sanmartinite (zinc tungstate)
functional: WC
CBM effective mass: 1.37 m_e

AlGa3In4As8 (No. 115)
functional: r2SCAN
CBM effective mass: 0.04 m_e

C6H5FN2 (No. 2)
functional: rVV10
remark: doubtful
CBM effective mass: 5.07 m_e

chalcopyrite CuAlSe2 (I-42d), +3% biaxial strain in the (100) plane, other dimensions held
functional: r2SCAN
CBM effective mass: 0.14 m_e

Al2YLaO6 (No. 44)
functional: LAK
CBM effective mass: 0.77 m_e

Si2H2Cl4 (P21/c)
functional: LDA
CBM effective mass: 1.62 m_e

C14H18Au2Cl4N2 (No. 12), biaxial ε∥ = +0.75%, (001) plane
functional: rVV10
remark: doubtful
CBM effective mass: 1.25 m_e

TaMg2N3 (No. 15), uniaxial strain ε = -1.5% along [010]
functional: mBEEF
CBM effective mass: 0.64 m_e

Hf2Zr2S5Se3 (Pm), +1.5% shear strain between [100] and [010]
functional: rev-vdW-DF2
CBM effective mass: 0.42 m_e

Ta2AlYO8 (No. 82)
functional: PBEsol
CBM effective mass: 1.32 m_e

Hf2Al2O7 (No. 12)
functional: r2SCAN
CBM effective mass: 0.60 m_e

Ga6InN7 (No. 160)
functional: PBEsol
CBM effective mass: 0.13 m_e

Zn2CsI5 (No. 5)
functional: TASK
CBM effective mass: 0.93 m_e

Pd2BaS4 (No. 11), biaxial ε∥ = -1.6%, (001) plane
functional: PBEsol
CBM effective mass: 0.97 m_e

NbSe2Cl2, two-dimensional structure, uniaxially strained in-plane by +1%, normal to a shortest lattice vector
functional: LDA
CBM effective mass: 1.40 m_e

As2SO2 (No. 5), biaxial ε∥ = +4.5%, (001) plane
functional: r2SCAN+D3(BJ)
CBM effective mass: 0.88 m_e